crystal, space group, system, theory, remark, calculated band gap Eg [eV], measured
V3TeSe5, Cm, -, PBEsol+DMFT, -, 0.0, -
Y4CuIn, P21/m, "(100) surface, 10.4 Å film", HISS, -, 0.0, -
(111) Mn₂Rh₆B surface, "Fm3̄m, no. 225", 4.5 Å thick, HSE06, -, 0.0, -
Co4FePtNi12, P-1, -, HSE06, -, 0.0, -
(001) ScCr₂Te₄ surface, "C2/m, no. 12", 18.4 Å thick, PBEsol+DMFT, -, 0.0, -
Sc4AsP2Se, P4/mmm, -, HSEsol, -, 0.0, -
(110) MoCu surface, "P4/mmm, no. 123", 9.1 Å thick, HSE06, -, 0.0, -
Ca₂CdPAs, "Cmc2₁, no. 36", -, r2SCAN, -, 1.5, -
(010) Ca₄AgCuN₂ surface, "Amm2, no. 38", 8.8 Å thick, HSE06, -, 0.0, -
Co2Ni3As2, -, "(010) film, about 11 Å thick (on the ordered crystal's own axes), with Mn for the outermost Co", HSE06, -, 0.0, -
Mn2GeI6, P-31m, "sheet, 2 layers", LDA, not the ground state, 1.6, -
(110) VRu₃Si₂ surface, "P4/mmm, no. 123", 8.2 Å thick, HSE06, -, 0.0, -
(112̄0) CaPtAl₂ surface, "R3m, no. 160", 4.3 Å thick, HSE06, -, 0.0, -
BiSbSi₂O₇, "C2, no. 5", -, BEEF-vdW, -, 2.3, -
CaFeC, -, "(100) film, about 12 Å thick (on the ordered crystal's own axes)", v2-sregTM, -, 0.0, -
(001) RuCoAl surface, "Cmcm, no. 63", 4.2 Å thick, PBEsol, -, 0.0, -
(112̄0) MgVN₂ surface, "R3̄m, no. 166", 7.2 Å thick, PBEsol, -, 0.0, -
In₄SnTe₅, "I4/mmm, no. 139", -, r²SCAN+SOC, -, 0.0, -
InSc2AlO6, Cm, -, PBEsol, -, 3.5, -
CaCu2GeSe4, I-42m, -, PBEsol, -, 0.6, -
Pt₃Se₄Te₂, "Cm, no. 8", "2D sheet, 2 layers thick", rVV10, doubtful: the gap is so narrow that the bands may be crossed or inverted, 0.0, -
(110) TaNi₂Al surface, "Fm3̄m, no. 225", 12.6 Å thick, HSE06, -, 0.0, "bulk TaNi2Al (Heusler, Fm-3m): band gap 0 eV (a metal, no gap)"
NbTa7Mo, Imm2, -, HSE06, -, 0.0, -
Y₉Al₃S₂O, "P3̄m1, no. 164", -, HSE06, -, 0.0, -